Calculated properties

reduced-density amorphous InGaZnO$_{4}$ (ρ = 5.53 g cm⁻³), O atom (bonded to 3 In; to 4 In without the defect; 3.84 Å from the defect) at interstitial H (charge -1; as H on metal; nearest metals In at 1.7 Å, Ga at 2.9 Å, In at 2.9 Å, Ga at 3.4 Å and Ga at 3.5 Å) / HSE06 on r2SCAN geometries (remark: such values missed their lab check; a learned potential made the glass; usually not the lowest form at this charge; includes a lasting rearrangement of the glass) / nuclear quadrupole coupling constant C_Q of ¹⁷O 4.54 MHz
amorphous oxide of In and Zn in the atomic ratio 1:1, O atom (bonded to 4 In at 2.12 to 2.33 Å), pristine structure from quench run 3 / LAK on r2SCAN geometries (remark: such values missed their lab check; a learned potential made the glass) / nuclear quadrupole coupling constant C_Q of ¹⁷O 2.31 MHz
amorphous oxide with a metal composition of In:Ga:Zn = 1:3:2, O atom (bonded to 2 In, 1 Ga and 1 Zn; 3.76 Å from the defect) at interstitial H (charge -1; as a hydroxyl; nearest metals Ga at 2.4 Å, In at 2.7 Å, In at 2.8 Å, Ga at 3.1 Å and Zn at 3.4 Å) / r²SCAN (remark: such values missed their lab check; a learned potential made the glass; metals trap two of the electrons, and in HSE06 such forms are almost never as stable as charge +1; the sign means little, as η is near 1) / nuclear quadrupole coupling constant C_Q of ¹⁷O 4.39 MHz / electric-field-gradient (EFG) asymmetry η 0.99
amorphous oxide with a metal composition of In:Ga:Zn = 1:1:4, O atom (bonded to 1 Ga and 2 Zn; to 1 Ga and 3 Zn without the defect; 3.51 Å from the defect) at an O vacancy holding one H (charge -1; as H on metal; the missing O was bonded to 4 Zn; nearest metals Zn at 1.5 Å, Zn at 1.7 Å, In at 2.1 Å, Zn at 2.7 Å and Zn at 3.3 Å) / r²SCAN (remark: such values missed their lab check; a learned potential made the glass; it may ionize in a larger cell; metals trap two of the electrons, and in HSE06 such forms are almost never as stable as charge +1) / nuclear quadrupole coupling constant C_Q of ¹⁷O 3.87 MHz / electric-field-gradient (EFG) asymmetry η 0.65
amorphous In-Ga-Zn oxide (In:Ga:Zn = 5:1:6), O atom (bonded to 1 In and 3 Zn; 3.48 Å from the defect) at an O vacancy (charge +2; the missing O was bonded to 1 In and 3 Zn; nearest metals Zn at 1.8 Å, Zn at 2.4 Å, Zn at 2.5 Å, Zn at 2.9 Å and In at 3.2 Å) / HSE06 on r2SCAN geometries (remark: such values missed their lab check; a learned potential made the glass) / nuclear quadrupole coupling constant C_Q of ¹⁷O -3.41 MHz
amorphous oxide of In and Ga in the atomic ratio 3:1, O atom (bonded to 2 In and 1 Ga; 2.67 Å from the defect) at an O vacancy holding one H (charge -1; as H on metal; the missing O was bonded to 2 In and 2 Ga; nearest metals Ga at 2.0 Å, In at 2.2 Å, In at 2.4 Å, Ga at 2.5 Å and Ga at 3.3 Å) / LAK on r2SCAN geometries (remark: such values missed their lab check; a learned potential made the glass; it may ionize in a larger cell; metals trap two of the electrons, and in HSE06 such forms are almost never as stable as charge +1; includes a lasting rearrangement of the glass) / nuclear quadrupole coupling constant C_Q of ¹⁷O 4.18 MHz
amorphous oxide with a metal composition of In:Ga:Zn = 2:1:2, O atom (bonded to 2 In, 1 Ga and 1 Zn; 3.40 Å from the defect) at interstitial H (charge -1; as a hydroxyl; nearest metals Ga at 2.3 Å, In at 2.4 Å, Zn at 2.7 Å, In at 2.7 Å and Zn at 2.8 Å) / r²SCAN (remark: such values missed their lab check; a learned potential made the glass; it may ionize in a larger cell; metals trap two of the electrons, and in HSE06 such forms are almost never as stable as charge +1; the sign means little, as η is near 1) / nuclear quadrupole coupling constant C_Q of ¹⁷O -1.10 MHz / electric-field-gradient (EFG) asymmetry η 0.95
amorphous oxide with a metal composition of In:Ga:Zn = 2:2:1, O atom (bonded to 2 Ga and 1 Zn at 1.86 to 2.01 Å) (the lower in coupling of 2 such), pristine structure from quench run 1 / HSE06 on r2SCAN geometries (remark: such values missed their lab check; a learned potential made the glass) / nuclear quadrupole coupling constant C_Q of ¹⁷O 5.52 MHz
amorphous oxide with a metal composition of In:Ga:Zn = 10:1:1, O atom (bonded to 4 In; 2.98 Å from the defect) at interstitial H (charge -1; as H on metal; nearest metals In at 1.9 Å, In at 2.2 Å, In at 2.6 Å, In at 3.2 Å and In at 3.3 Å) / r²SCAN (remark: such values missed their lab check; a learned potential made the glass; usually not the lowest form at this charge) / nuclear quadrupole coupling constant C_Q of ¹⁷O -1.71 MHz / electric-field-gradient (EFG) asymmetry η 0.58
amorphous oxide of In and Zn in the atomic ratio 1:3, O atom (bonded to 3 In and 1 Zn; 2.63 Å from the defect) at an O vacancy holding two H (charge +2; as one H on metal and a hydroxyl; the missing O was bonded to 1 In and 3 Zn; nearest metals Zn at 2.0 Å, Zn at 2.3 Å, Zn at 2.4 Å, In at 2.4 Å and Zn at 3.2 Å) / r²SCAN (remark: such values missed their lab check; a learned potential made the glass; the sign means little, as η is near 1) / nuclear quadrupole coupling constant C_Q of ¹⁷O 3.16 MHz / electric-field-gradient (EFG) asymmetry η 0.95